{"formula": "GeSiSe₃", "sg": "C2/m", "case": "evaluated at temperature T = 600 K", "xc": "r2SCAN+rVV10", "median speed of heat-carrying phonons along the highest-κ direction [km/s]": 2.2, "median lifetime of phonons carrying heat along the best-conducting direction [ps]": 3.7}
{"formula": "CdRh2O4", "sg": "Fd-3m", "case": "at 600 K", "xc": "r²SCAN", "median free path of the heat carriers [nm]": 43, "median heat-carrier speed [km/s]": 2.8, "τ_median of heat-conducting phonons [ps]": 14}